Relaxed structures from a DFT study of the reaction S-H* + Ti(NMe2)4 → S-Ti(NMe2)3* + HNMe2 (first ligand exchange) on zinc-blende ZnS(110), with one H2S for each top Zn, a third of them split into SH and H

They can include metastable forms and reference structures, such as a clean host or a free molecule. Learned potentials proposed many of the starting structures, and made any amorphous part.

A slab (C8H36N4S36TiZn30), relaxed in r2SCAN+rVV10 with the first 24 atoms held:
115
Lattice="11.3905 0 0 0 10.7391 0 0 0 30" pbc="T T F"
S 1.895 3.932 6.009
S 5.694 3.935 6.002
S 9.492 3.94 6
S 1.895 9.301 6.009
S 5.688 9.309 6
S 9.487 9.304 6.002
Zn 0.001 4.998 6.58
Zn 3.793 4.993 6.576
Zn 7.592 4.996 6.572
Zn 3.789 10.368 6.58
Zn 7.589 10.366 6.572
Zn 11.387 10.363 6.576
Zn 5.689 2.686 7.943
Zn 9.492 2.686 7.937
Zn 5.689 8.055 7.937
Zn 9.491 8.056 7.943
Zn 1.89 2.691 7.958
Zn 1.901 8.06 7.958
S 3.791 1.343 8.073
S 7.591 1.341 8.067
S 11.386 1.336 8.069
S -0.001 6.712 8.073
S 3.794 6.706 8.069
S 7.59 6.71 8.067
S 1.891 4 9.923
S 5.71 4.011 9.902
S 9.493 3.993 9.924
S 1.879 9.39 9.903
S 5.694 9.371 9.905
S 9.485 9.361 9.932
Zn 11.358 0 9.986
Zn 3.791 5.338 9.967
Zn 7.618 5.367 9.978
Zn 11.381 5.357 9.988
Zn 3.8 10.718 9.977
Zn 7.595 10.725 9.981
Zn 5.69 2.612 11.738
Zn 1.899 7.981 11.731
S 3.806 6.696 11.83
S 3.783 1.333 11.852
S 7.603 1.32 11.882
S 11.375 1.355 11.863
Zn 1.894 2.723 11.873
Zn 9.469 2.733 11.89
S 7.6 6.72 11.855
S 11.379 6.682 11.892
Zn 5.692 8.092 11.85
Zn 9.511 8.095 11.895
S 5.605 4.138 13.578
S 1.966 9.503 13.557
Zn 11.33 5.195 13.698
Zn 7.669 5.33 13.691
Zn 7.658 10.576 13.684
Zn 11.301 10.696 13.694
Zn 4.014 0.085 13.809
S 1.847 3.934 13.82
Zn 3.543 5.462 13.793
S 5.749 9.324 13.781
S 9.426 3.91 13.872
S 9.544 9.278 13.878
H 5.543 3.292 14.629
H 2.063 8.63 14.592
H 4.281 7.824 14.931
H 0.698 2.409 15.046
H 6.864 7.798 14.997
H 8.103 2.3 15.228
H 3.353 2.363 15.205
H 10.76 7.623 15.238
S 3.598 6.855 15.585
S 0.199 1.307 15.698
S 3.962 1.283 15.742
H 6.327 1.453 15.737
S 7.429 6.73 15.66
S 7.663 1.132 15.771
S 11.254 6.475 15.78
H 1.165 6.89 15.798
H 1.468 0.895 15.982
H 6.203 6.331 16.093
H 2.248 4.206 16.79
H 4.812 4.182 16.856
H 2.594 9.294 16.911
H 0.833 9.094 16.976
H 4.659 9.243 16.955
H 6.406 9.053 17.116
C 1.751 9.158 17.591
C 5.46 9.1 17.682
C 2.305 4.421 17.872
C 4.702 4.391 17.936
H 1.418 4.998 18.147
N 3.506 5.145 18.21
H 1.659 10.079 18.191
H 5.589 4.941 18.264
H 5.511 10.006 18.308
H 4.696 3.415 18.445
H 2.256 3.451 18.391
N 1.915 7.99 18.419
N 5.256 7.907 18.472
Ti 3.559 6.992 18.715
H 11.236 7.68 18.704
H 7.307 7.53 18.798
C 0.768 7.819 19.289
C 6.376 7.687 19.364
H 0.895 6.947 19.932
H 0.613 8.697 19.935
H 6.206 6.81 19.991
H 6.545 8.549 20.029
N 3.529 6.755 20.611
H 3.42 4.68 20.784
H 3.634 8.846 20.784
C 3.447 5.565 21.419
C 3.571 7.957 21.417
H 2.672 8.055 22.044
H 4.309 5.479 22.1
H 2.545 5.567 22.052
H 4.441 7.962 22.09

A slab (C8H36N4S36TiZn30), relaxed in r2SCAN+rVV10 with the first 24 atoms held:
115
Lattice="11.3905 0 0 0 10.7391 0 0 0 30" pbc="T T F"
S 1.895 3.932 6.009
S 5.694 3.935 6.002
S 9.492 3.94 6
S 1.895 9.301 6.009
S 5.688 9.309 6
S 9.487 9.304 6.002
Zn 0.001 4.998 6.58
Zn 3.793 4.993 6.576
Zn 7.592 4.996 6.572
Zn 3.789 10.368 6.58
Zn 7.589 10.366 6.572
Zn 11.387 10.363 6.576
Zn 5.689 2.686 7.943
Zn 9.492 2.686 7.937
Zn 5.689 8.055 7.937
Zn 9.491 8.056 7.943
Zn 1.89 2.691 7.958
Zn 1.901 8.06 7.958
S 3.791 1.343 8.073
S 7.591 1.341 8.067
S 11.386 1.336 8.069
S -0.001 6.712 8.073
S 3.794 6.706 8.069
S 7.59 6.71 8.067
S 1.89 4 9.923
S 5.707 4.013 9.901
S 9.494 3.998 9.922
S 1.88 9.387 9.908
S 5.694 9.368 9.906
S 9.486 9.357 9.934
Zn 3.787 5.343 9.971
Zn 7.615 5.366 9.978
Zn 11.385 5.361 9.991
Zn 3.8 10.715 9.975
Zn 7.595 10.72 9.978
Zn 11.358 10.735 9.982
Zn 5.688 2.61 11.734
Zn 1.897 7.99 11.747
S 3.783 1.33 11.846
S 3.798 6.697 11.838
S 7.603 1.319 11.874
S 11.378 1.354 11.852
Zn 1.897 2.727 11.877
Zn 9.473 2.726 11.876
S 7.597 6.719 11.856
S 11.381 6.683 11.899
Zn 5.686 8.086 11.852
Zn 9.509 8.093 11.901
S 5.606 4.133 13.572
S 1.958 9.523 13.581
Zn 11.364 5.179 13.694
Zn 7.656 5.336 13.696
Zn 7.647 10.573 13.673
Zn 11.284 10.703 13.689
Zn 4.017 0.09 13.807
S 1.861 3.907 13.835
Zn 3.543 5.438 13.795
S 5.741 9.317 13.782
S 9.429 3.925 13.853
S 9.534 9.279 13.882
H 5.512 3.301 14.635
H 2.038 8.657 14.62
H 4.267 7.802 14.917
H 6.883 7.794 15.008
H 1.07 2.188 15.155
H 10.518 2.222 15.242
H 7.962 2.335 15.177
H 10.796 7.617 15.243
S 3.967 1.448 15.633
S 3.626 6.823 15.597
S 7.576 1.16 15.736
S 0.097 1.359 15.66
H 6.209 1.423 15.657
S 7.415 6.712 15.672
S 11.281 6.464 15.779
H 1.198 6.866 15.798
H 6.167 6.328 16.062
H 4.259 0.493 16.535
H 2.303 4.173 16.81
H 4.85 4.169 16.914
H 0.928 9.107 16.947
H 4.787 9.116 16.923
H 2.691 9.267 16.911
H 6.516 8.994 17.232
C 1.833 9.164 17.579
C 5.529 9.037 17.721
C 2.33 4.412 17.887
C 4.728 4.385 17.989
H 1.44 4.998 18.131
N 3.526 5.137 18.243
H 1.746 10.097 18.158
H 5.608 4.939 18.327
H 5.51 9.973 18.307
H 2.265 3.452 18.423
N 1.96 8.005 18.43
H 4.717 3.413 18.506
N 5.293 7.875 18.542
H 11.27 7.735 18.669
Ti 3.578 6.978 18.759
H 7.331 7.501 18.943
C 0.79 7.865 19.274
C 6.384 7.678 19.475
H 0.887 6.998 19.929
H 0.635 8.753 19.906
H 6.191 6.821 20.121
H 6.537 8.558 20.12
N 3.507 6.737 20.652
H 3.396 4.662 20.818
H 3.601 8.829 20.831
C 3.417 5.545 21.456
C 3.533 7.937 21.461
H 2.508 5.545 22.079
H 4.272 5.457 22.145
H 4.394 7.945 22.146
H 2.626 8.031 22.077

A slab (C8H36N4S36TiZn30), relaxed in r2SCAN+rVV10 with the first 24 atoms held:
115
Lattice="11.3905 0 0 0 10.7391 0 0 0 30" pbc="T T F"
S 1.895 3.932 6.009
S 5.694 3.935 6.002
S 9.492 3.94 6
S 1.895 9.301 6.009
S 5.688 9.309 6
S 9.487 9.304 6.002
Zn 0.001 4.998 6.58
Zn 3.793 4.993 6.576
Zn 7.592 4.996 6.572
Zn 3.789 10.368 6.58
Zn 7.589 10.366 6.572
Zn 11.387 10.363 6.576
Zn 5.689 2.686 7.943
Zn 9.492 2.686 7.937
Zn 5.689 8.055 7.937
Zn 9.491 8.056 7.943
Zn 1.89 2.691 7.958
Zn 1.901 8.06 7.958
S 3.791 1.343 8.073
S 7.591 1.341 8.067
S 11.386 1.336 8.069
S -0.001 6.712 8.073
S 3.794 6.706 8.069
S 7.59 6.71 8.067
S 1.89 3.999 9.925
S 5.71 4.013 9.9
S 9.492 3.995 9.922
S 1.877 9.386 9.906
S 5.691 9.371 9.904
S 9.489 9.359 9.935
Zn 11.358 0.001 9.985
Zn 3.789 5.339 9.967
Zn 7.618 5.368 9.977
Zn 11.382 5.358 9.992
Zn 3.797 10.716 9.976
Zn 7.595 10.719 9.977
Zn 5.69 2.613 11.735
Zn 1.893 7.968 11.73
S 3.783 1.333 11.847
S 3.804 6.692 11.834
S 7.597 6.732 11.846
S 7.602 1.319 11.874
S 11.377 1.365 11.856
Zn 1.9 2.736 11.889
Zn 9.465 2.737 11.889
S 11.378 6.664 11.91
Zn 5.684 8.093 11.85
Zn 9.519 8.088 11.899
S 5.603 4.146 13.567
S 1.964 9.5 13.552
Zn 11.338 5.148 13.714
Zn 7.664 5.34 13.675
Zn 7.653 10.574 13.668
Zn 11.301 10.697 13.666
Zn 4.007 0.087 13.8
Zn 3.512 5.442 13.789
S 5.743 9.327 13.782
S 1.849 3.893 13.858
S 9.405 3.911 13.867
S 9.545 9.284 13.881
H 5.568 3.309 14.625
H 2.048 8.638 14.596
H 4.267 7.812 14.927
H 6.863 7.805 14.989
H 8.1 2.316 15.195
H 3.392 2.398 15.161
H 10.778 7.598 15.233
S 7.434 6.737 15.648
S 3.595 6.84 15.586
S 0.201 1.279 15.706
S 3.916 1.291 15.734
H 6.334 1.46 15.745
S 7.67 1.148 15.753
H 1.576 1.2 15.775
S 11.271 6.456 15.786
H 1.187 6.863 15.768
H 6.211 6.338 16.088
H 0.042 0.216 16.52
H 2.35 4.163 16.813
H 4.907 4.177 16.825
H 0.861 8.982 17.045
H 4.676 9.221 16.951
H 2.608 9.259 16.972
H 6.428 9.081 17.095
C 1.777 9.09 17.659
C 5.488 9.101 17.671
C 2.421 4.378 17.894
C 4.82 4.373 17.91
H 1.534 4.949 18.181
H 5.707 4.929 18.224
N 3.621 5.111 18.216
H 1.652 10.008 18.258
H 5.52 10.008 18.298
H 2.387 3.408 18.413
H 4.835 3.392 18.409
N 1.986 7.931 18.486
N 5.327 7.901 18.461
Ti 3.652 6.954 18.732
H 7.392 7.581 18.756
H 11.321 7.557 18.794
C 6.465 7.709 19.336
C 0.855 7.725 19.369
H 6.329 6.825 19.961
H 1.017 6.857 20.01
H 0.68 8.598 20.018
H 6.618 8.573 20.002
N 3.664 6.702 20.626
H 3.602 4.624 20.783
H 3.728 8.793 20.817
C 3.625 5.504 21.425
C 3.697 7.897 21.442
H 4.502 5.43 22.087
H 2.736 5.481 22.077
H 4.58 7.915 22.099
H 2.809 7.969 22.089

A slab (C8H36N4S36TiZn30), relaxed in r2SCAN+rVV10 with the first 24 atoms held:
115
Lattice="11.3905 0 0 0 10.7391 0 0 0 30" pbc="T T F"
S 1.895 3.932 6.009
S 5.694 3.935 6.002
S 9.492 3.94 6
S 1.895 9.301 6.009
S 5.688 9.309 6
S 9.487 9.304 6.002
Zn 0.001 4.998 6.58
Zn 3.793 4.993 6.576
Zn 7.592 4.996 6.572
Zn 3.789 10.368 6.58
Zn 7.589 10.366 6.572
Zn 11.387 10.363 6.576
Zn 5.69 2.686 7.943
Zn 9.492 2.686 7.937
Zn 5.688 8.055 7.937
Zn 9.491 8.056 7.943
Zn 1.89 2.691 7.958
Zn 1.901 8.06 7.958
S 3.791 1.343 8.074
S 7.591 1.341 8.067
S 11.386 1.336 8.069
S -0.001 6.712 8.073
S 3.794 6.706 8.069
S 7.59 6.71 8.067
S 1.894 3.992 9.937
S 5.702 4.012 9.9
S 9.494 3.993 9.918
S 1.877 9.392 9.9
S 5.692 9.374 9.91
S 9.489 9.362 9.927
Zn 11.358 0.01 10
Zn 3.785 5.346 9.979
Zn 11.388 5.349 9.979
Zn 7.614 5.358 9.969
Zn 3.795 10.718 9.971
Zn 7.598 10.72 9.976
Zn 5.687 2.603 11.729
Zn 1.889 7.985 11.725
S 3.773 1.333 11.845
S 3.808 6.72 11.844
S 7.593 6.726 11.835
S 7.606 1.321 11.87
S 11.379 1.332 11.892
Zn 1.874 2.726 11.91
Zn 9.491 2.715 11.87
S 11.382 6.674 11.881
Zn 5.702 8.107 11.863
Zn 9.516 8.091 11.884
S 5.604 4.141 13.554
S 1.918 9.49 13.565
Zn 11.38 5.162 13.666
Zn 7.674 5.336 13.655
Zn 7.688 10.589 13.68
Zn 3.936 10.737 13.729
Zn 11.228 0.053 13.846
S 9.439 3.947 13.827
Zn 3.551 5.456 13.778
S 5.758 9.339 13.808
S 1.881 3.92 13.865
S 9.533 9.246 13.866
H 5.433 3.296 14.598
H 2.063 8.628 14.595
H 8.663 2.346 15.038
H 6.896 7.815 14.991
H 4.292 7.752 15.128
H 0.717 2.235 15.247
H 10.822 7.673 15.166
H 6.763 1.963 15.5
S 4.074 1.261 15.673
S 7.945 1.335 15.661
S 11.308 6.53 15.737
S 3.667 6.702 15.71
S 7.39 6.713 15.656
H 1.237 6.885 15.669
S 11.379 1.225 15.777
H 5.23 0.64 15.943
H 6.113 6.311 15.924
H 2.944 3.897 16.744
H 2.947 9.394 16.81
H 5.118 9.402 17.016
H 1.633 0.556 17.112
H 5.393 4.13 17.094
H 6.835 9.771 17.186
H 1.334 8.961 17.404
C 2.273 9.463 17.661
C 5.887 9.677 17.737
H 2.032 2.859 17.834
C 2.86 3.58 17.793
N 2.029 0.142 17.981
C 5.238 3.846 18.147
N 4.091 2.988 18.271
N 5.559 0.164 18.435
Ti 3.913 1.128 18.445
H 2.567 4.448 18.4
H 6.006 8.838 18.44
H 6.138 3.34 18.501
H 2.719 8.95 18.516
H 0.031 10.578 18.6
H 5.11 4.778 18.715
H 7.54 0.739 18.861
C 0.959 0.27 18.987
H 0.784 1.323 19.207
C 6.596 0.529 19.38
H 6.309 1.417 19.945
H 1.252 10.499 19.902
H 6.782 10.456 20.099
N 3.597 1.015 20.345
H 4.236 9.757 20.452
H 2.971 2.989 20.644
C 3.781 10.524 21.082
C 3.049 2.049 21.191
H 2.83 10.125 21.473
H 2.049 1.783 21.57
H 4.435 10.679 21.953
H 3.686 2.217 22.074

A slab (C6H29N3S36TiZn30), relaxed in r2SCAN+rVV10 with the first 24 atoms held:
105
Lattice="11.3905 0 0 0 10.7391 0 0 0 30" pbc="T T F"
S 1.895 3.932 6.009
S 5.694 3.935 6.002
S 9.492 3.94 6
S 1.895 9.301 6.009
S 5.688 9.309 6
S 9.487 9.304 6.002
Zn 0.001 4.998 6.58
Zn 3.793 4.993 6.576
Zn 7.592 4.996 6.572
Zn 3.789 10.368 6.58
Zn 7.589 10.366 6.572
Zn 11.387 10.363 6.576
Zn 5.689 2.686 7.943
Zn 9.492 2.686 7.937
Zn 5.689 8.055 7.937
Zn 9.491 8.056 7.943
Zn 1.89 2.691 7.958
Zn 1.901 8.06 7.958
S 3.791 1.343 8.073
S 7.591 1.341 8.067
S 11.386 1.336 8.069
S -0.001 6.712 8.073
S 3.794 6.706 8.069
S 7.59 6.71 8.067
S 1.896 3.996 9.929
S 5.708 4.01 9.907
S 9.49 3.99 9.918
S 1.88 9.388 9.901
S 5.689 9.37 9.915
S 9.489 9.369 9.924
Zn 11.362 0.009 10.002
Zn 3.792 5.344 9.98
Zn 11.383 5.343 9.973
Zn 7.614 5.367 9.976
Zn 3.797 10.718 9.969
Zn 7.592 10.719 9.974
Zn 5.686 2.607 11.742
Zn 1.901 7.954 11.706
S 3.772 1.335 11.839
S 7.596 6.749 11.835
S 7.6 1.316 11.869
S 11.384 1.332 11.898
Zn 1.877 2.734 11.9
Zn 9.484 2.706 11.866
S 3.821 6.699 11.857
S 11.374 6.678 11.864
Zn 5.692 8.118 11.882
Zn 9.522 8.108 11.886
S 5.609 4.14 13.578
Zn 11.363 5.175 13.65
Zn 7.666 5.348 13.643
S 1.944 9.441 13.551
Zn 7.682 10.592 13.684
Zn 3.933 10.734 13.72
Zn 11.308 0.022 13.827
S 1.858 3.929 13.845
S 9.423 3.943 13.814
Zn 3.533 5.465 13.82
S 5.75 9.352 13.832
S 9.553 9.278 13.867
H 5.566 3.32 14.648
H 2.114 8.585 14.586
H 8.366 2.435 14.968
H 6.853 7.802 15.009
H 10.735 7.658 15.14
H 0.501 2.357 15.236
H 4.259 7.752 15.226
S 3.823 1.319 15.627
S 7.845 1.347 15.649
S 11.215 6.507 15.702
S 3.584 6.703 15.745
S 7.392 6.71 15.653
H 1.138 6.886 15.699
S 0.22 1.164 15.808
H 9.111 0.997 16.01
H 6.141 6.268 15.96
H 4.936 0.824 16.196
H 0.87 9.406 16.536
H 2.7 3.75 16.934
H 1.034 4.328 17.048
Ti 2.27 1.111 17.615
C 1.871 3.914 17.63
C 0.825 9.22 17.61
H 1.321 8.259 17.804
H 11.156 9.107 17.886
H 5.652 0.097 18.099
H 4.204 9.811 18.158
N 1.484 2.682 18.283
H 2.187 4.675 18.357
N 1.462 10.286 18.35
C 4.712 10.646 18.646
N 3.865 1.078 18.686
H 10.879 3.199 18.681
H 5.428 2.494 18.828
C 0.387 2.841 19.204
C 4.516 2.178 19.358
H 3.844 3.032 19.429
H 0.148 1.889 19.677
H 4.997 10.33 19.66
C 1.537 9.967 19.761
H 2.092 9.033 19.932
H 0.629 3.572 19.988
H 0.531 9.829 20.184
H 2.032 0.028 20.311
H 4.822 1.891 20.375

A slab (C6H29N3S36TiZn30), relaxed in r2SCAN+rVV10 with the first 24 atoms held:
105
Lattice="11.3905 0 0 0 10.7391 0 0 0 30" pbc="T T F"
S 1.895 3.932 6.009
S 5.694 3.935 6.002
S 9.492 3.94 6
S 1.895 9.301 6.009
S 5.688 9.309 6
S 9.487 9.304 6.002
Zn 0.001 4.998 6.58
Zn 3.793 4.993 6.576
Zn 7.592 4.996 6.572
Zn 3.789 10.368 6.58
Zn 7.589 10.366 6.572
Zn 11.387 10.363 6.576
Zn 5.689 2.686 7.943
Zn 9.492 2.686 7.937
Zn 5.689 8.055 7.937
Zn 9.491 8.056 7.943
Zn 1.89 2.691 7.958
Zn 1.901 8.06 7.958
S 3.791 1.343 8.073
S 7.591 1.341 8.067
S 11.386 1.336 8.069
S -0.001 6.712 8.073
S 3.794 6.706 8.069
S 7.59 6.71 8.067
S 1.896 3.998 9.925
S 5.709 4.011 9.906
S 9.489 3.987 9.922
S 1.878 9.39 9.9
S 5.693 9.371 9.915
S 9.489 9.367 9.924
Zn 11.36 0.01 10
Zn 3.793 5.344 9.978
Zn 11.381 5.343 9.973
Zn 7.617 5.368 9.978
Zn 3.797 10.715 9.969
Zn 7.595 10.722 9.976
Zn 5.688 2.607 11.74
Zn 1.889 7.961 11.708
S 3.773 1.337 11.84
S 3.817 6.716 11.843
S 7.601 6.741 11.844
S 7.6 1.315 11.876
S 11.385 1.333 11.893
Zn 1.875 2.734 11.891
Zn 9.486 2.706 11.876
S 11.373 6.668 11.869
Zn 5.7 8.115 11.879
Zn 9.527 8.105 11.886
S 5.596 4.162 13.558
S 1.934 9.444 13.553
Zn 11.353 5.161 13.659
Zn 7.677 5.332 13.652
Zn 7.685 10.572 13.674
Zn 3.924 10.728 13.709
Zn 11.302 0.042 13.842
S 1.874 3.943 13.829
S 9.424 3.918 13.839
Zn 3.53 5.498 13.805
S 5.747 9.348 13.832
S 9.563 9.277 13.864
H 5.493 3.354 14.633
H 2.109 8.591 14.591
H 6.857 7.789 15.014
H 8.593 2.274 15.119
H 0.667 2.365 15.137
H 10.714 7.647 15.138
H 4.265 7.762 15.233
H 6.7 1.857 15.549
S 7.889 1.242 15.708
S 3.849 1.263 15.66
S 11.205 6.501 15.705
S 3.582 6.713 15.742
S 7.395 6.7 15.66
H 1.122 6.897 15.702
S 0.207 1.255 15.764
H 6.145 6.256 15.965
H 4.829 0.57 16.267
H 0.692 9.455 16.531
H 2.81 3.724 16.961
H 1.175 4.39 16.974
Ti 2.187 1.125 17.6
C 1.952 3.937 17.607
C 0.6 9.309 17.608
H 1.02 8.323 17.852
H 10.917 9.282 17.85
N 1.466 2.734 18.245
H 4.002 9.72 18.225
H 5.505 10.666 18.158
H 2.269 4.687 18.346
N 1.292 10.35 18.335
H 10.871 3.352 18.523
N 3.764 1.013 18.704
C 4.549 10.54 18.698
H 5.386 2.367 18.817
C 0.328 2.955 19.1
C 4.465 2.093 19.358
H 3.831 2.976 19.423
H 0.013 2.019 19.563
H 4.81 10.233 19.721
C 1.329 10.058 19.754
H 0.562 3.679 19.893
H 1.829 9.098 19.951
H 0.311 9.982 20.161
H 1.858 0.102 20.295
H 4.767 1.806 20.375

A slab (C6H29N3S36TiZn30), relaxed in r2SCAN+rVV10 with the first 24 atoms held:
105
Lattice="11.3905 0 0 0 10.7391 0 0 0 30" pbc="T T F"
S 1.895 3.932 6.009
S 5.694 3.935 6.002
S 9.492 3.94 6
S 1.895 9.301 6.009
S 5.688 9.309 6
S 9.487 9.304 6.002
Zn 0.001 4.998 6.58
Zn 3.793 4.993 6.576
Zn 7.592 4.996 6.572
Zn 3.789 10.368 6.58
Zn 7.589 10.366 6.572
Zn 11.387 10.363 6.576
Zn 5.689 2.686 7.943
Zn 9.492 2.686 7.937
Zn 5.689 8.055 7.937
Zn 9.491 8.056 7.943
Zn 1.89 2.691 7.958
Zn 1.901 8.06 7.958
S 3.791 1.343 8.073
S 7.591 1.341 8.067
S 11.386 1.336 8.069
S -0.001 6.712 8.073
S 3.794 6.706 8.069
S 7.59 6.71 8.067
S 1.896 4 9.925
S 5.709 4.011 9.905
S 9.488 3.989 9.922
S 1.878 9.386 9.903
S 5.694 9.371 9.915
S 9.49 9.365 9.926
Zn 11.361 0.007 9.996
Zn 3.793 5.345 9.979
Zn 11.38 5.344 9.975
Zn 7.615 5.368 9.977
Zn 3.797 10.713 9.967
Zn 7.597 10.722 9.976
Zn 5.69 2.605 11.739
Zn 1.887 7.953 11.712
S 3.774 1.337 11.834
S 3.818 6.714 11.845
S 7.597 6.74 11.845
S 7.605 1.318 11.876
S 11.385 1.339 11.881
Zn 1.88 2.736 11.891
Zn 9.487 2.715 11.88
S 11.372 6.663 11.877
Zn 5.697 8.118 11.881
Zn 9.525 8.1 11.887
S 1.928 9.447 13.547
S 5.606 4.154 13.562
Zn 3.92 0.001 13.711
Zn 11.365 5.16 13.673
Zn 7.684 5.338 13.658
Zn 7.682 10.569 13.669
Zn 11.292 0.031 13.81
S 1.887 3.942 13.833
S 9.43 3.924 13.846
Zn 3.549 5.491 13.807
S 5.74 9.353 13.832
S 9.556 9.27 13.866
H 5.49 3.346 14.635
H 2.079 8.617 14.605
H 6.878 7.806 15.01
H 0.805 2.333 15.093
H 8.569 2.281 15.122
H 10.775 7.634 15.196
H 4.275 7.76 15.229
H 6.682 1.837 15.563
S 3.772 1.249 15.661
S 7.88 1.237 15.709
S 0.191 1.287 15.707
S 11.271 6.485 15.74
S 3.62 6.697 15.748
S 7.409 6.715 15.659
H 1.189 6.882 15.732
H 6.153 6.284 15.963
H 4.769 0.571 16.256
H 10.935 9.814 16.675
H 3.086 3.468 17.33
H 1.542 4.324 17.259
Ti 2.017 0.861 17.572
H 3.553 9.245 17.682
C 11.025 9.665 17.75
H 5.171 9.959 17.832
C 2.187 3.707 17.902
H 11.006 8.583 17.937
H 10.128 10.092 18.223
N 1.496 2.504 18.325
C 4.187 9.862 18.326
N 0.849 10.249 18.291
H 10.969 3.353 18.437
N 3.579 0.407 18.586
H 2.483 4.318 18.765
H 5.373 1.462 18.945
C 0.288 2.791 19.062
H 4.355 9.306 19.259
C 4.405 1.24 19.424
H 11.198 1.866 19.377
H 3.901 2.182 19.638
H 1.153 8.65 19.645
C 1.041 9.744 19.643
H 0.504 3.399 19.951
H 1.918 10.19 20.106
H 0.165 9.977 20.268
H 4.63 0.742 20.379

A slab (C6H29N3S36TiZn30), relaxed in r2SCAN+rVV10 with the first 24 atoms held:
105
Lattice="11.3905 0 0 0 10.7391 0 0 0 30" pbc="T T F"
S 1.895 3.932 6.009
S 5.694 3.935 6.002
S 9.492 3.94 6
S 1.895 9.301 6.009
S 5.688 9.309 6
S 9.487 9.304 6.002
Zn 0.001 4.998 6.58
Zn 3.793 4.993 6.576
Zn 7.592 4.996 6.572
Zn 3.789 10.368 6.58
Zn 7.589 10.366 6.572
Zn 11.387 10.363 6.576
Zn 5.69 2.686 7.943
Zn 9.492 2.686 7.937
Zn 5.688 8.055 7.937
Zn 9.491 8.056 7.943
Zn 1.89 2.691 7.958
Zn 1.901 8.06 7.958
S 3.791 1.343 8.074
S 7.591 1.341 8.067
S 11.386 1.336 8.069
S -0.001 6.712 8.073
S 3.794 6.706 8.069
S 7.59 6.71 8.067
S 1.893 4 9.921
S 5.709 4.01 9.9
S 9.49 3.992 9.927
S 1.878 9.391 9.899
S 5.694 9.371 9.916
S 9.488 9.359 9.927
Zn 11.356 0.004 9.991
Zn 3.793 5.342 9.972
Zn 7.614 5.37 9.979
Zn 11.38 5.352 9.981
Zn 3.8 10.715 9.974
Zn 7.597 10.719 9.973
Zn 5.692 2.598 11.728
Zn 1.894 7.976 11.717
S 3.778 1.33 11.846
S 3.811 6.716 11.833
S 7.585 6.744 11.845
S 7.608 1.312 11.871
S 11.379 1.325 11.885
Zn 1.879 2.714 11.866
Zn 9.486 2.716 11.887
S 11.379 6.676 11.886
Zn 5.684 8.129 11.891
Zn 9.516 8.092 11.888
S 5.62 4.137 13.544
S 1.97 9.48 13.56
Zn 11.363 5.166 13.677
Zn 7.681 5.343 13.658
Zn 7.673 10.567 13.669
Zn 3.966 0.098 13.808
S 1.874 3.923 13.804
S 9.43 3.933 13.848
Zn 3.567 5.44 13.757
S 5.728 9.36 13.845
Zn 11.295 10.703 13.78
S 9.541 9.253 13.875
H 5.462 3.322 14.612
H 2.087 8.607 14.584
H 0.841 2.27 14.988
H 6.902 7.804 15.026
H 8.451 2.312 15.114
H 4.27 7.712 15.143
H 10.871 7.66 15.198
H 6.567 1.762 15.546
S 7.806 1.24 15.691
S 0.12 1.322 15.657
S 3.845 1.439 15.681
S 3.658 6.64 15.694
S 7.393 6.693 15.668
H 1.271 6.838 15.7
S 11.332 6.506 15.755
H 6.116 6.283 15.931
H 4.61 0.62 16.423
H 2.552 3.736 16.609
H 2.127 9.422 16.782
H 3.862 9.24 17.066
Ti 1.644 1.149 17.645
C 2.897 9.406 17.568
C 2.421 3.986 17.662
H 1.703 4.818 17.724
H 3.384 4.354 18.043
H 10.477 2.304 18.226
H 2.697 8.526 18.196
N 2.879 10.634 18.317
H 9.502 0.838 18.373
N 1.945 2.848 18.426
N 0.181 0.575 18.731
C 10.363 1.378 18.789
H 4.871 10.586 18.996
H 10.613 9.488 19.177
C 3.844 10.69 19.381
H 0.963 9.542 19.524
C 0.044 10.124 19.538
H 10.122 1.634 19.832
C 1.652 3.214 19.795
H 0.899 4.015 19.838
H 3.772 0.904 19.905
H 3.69 9.879 20.107
H 2.553 3.59 20.3
H 1.279 2.355 20.351
H 11.203 10.382 20.582
